Simulation summary

According to PBE, monoclinic Ti₂SiGe (C2/m) has an E_form of -0.5 eV/atom.
At the r²SCAN level, AgCu3O2 (R-3m) shows a calculated largest eigenvalue gap in the neighborhood of the Fermi level of 0.923 eV and a calculated HOMO-LUMO energy gap ΔE_HL of 0.923 eV.
At the HSE06 level, a sheet of Ge2SeS shows an electron affinity χ of 3.1 eV.
According to LDA, a freestanding sheet of monoclinic YVS₆ (Pm) (1-layer) has an average DOS within approximately ±0.2 eV of the Fermi level of 0.291 states/eV per atom.
At the SevenNet-l3i5 (machine-learned potential) level, the (100) monoclinic ZrTiO₄ surface (C2/m) (18.2-Å-thick slab) shows a surface energy per unit area of 0.8 J/m2.
At the PBEsol level, Mn at the Mo position (MnMo) in orthorhombic W₂MoSi₆ (C222) (1/4 substitution) shows a net spin magnetization integrated over the cell of 1 Bohr magnetons and a maximum local spin moment of 1.035 Bohr magnetons.
According to LDA, the (010) monoclinic YScN₂ surface (C2/m) (8.3-Å-thick slab) has a calculated bandgap of 0.2 eV.
According to HSE06, monoclinic YSc₂Al₃N₆ (P2/m) (remark: doubtful: it includes the strain energy of another functional's geometry) has an excess enthalpy over a mechanical mixture of P2/m YSc₅N₆ and P2/m YAl₅N₆ of 160 meV per atom.
According to PET-OMAD-S+D3(BJ) (machine-learned potential), cubic Zn₄TeSe₃ (P4̄3m) has an E_form of -0.5 eV/atom.
According to rev-vdW-DF2, Ta at the Mo position (TaMo) in monoclinic WMoSe₂Te₂ (Pm) (1/4 substitution) has a lattice constant a of 5.945 Å, a b-axis lattice constant of 3.442 Å, a lattice parameter c of 7.090 Å, an avg. dopant–NN distance (6 neighbors) of 2.677 Å and a relative variation of the volume per atom of 0.309 %.
At the PET-OMat-S (machine-learned potential) level, the (001) orthorhombic WMo₂Si₆ surface (C222) (19.7-Å-thick slab) shows a surface energy per unit area of 1.6 J/m2.
According to RPBE, the (112̄0) hexagonal CoCu surface (P6̄m2) (9.9-Å-thick slab) (remark: doubtful: it includes the strain energy of another functional's geometry) has a surface energy per unit area of 2.1 J/m2.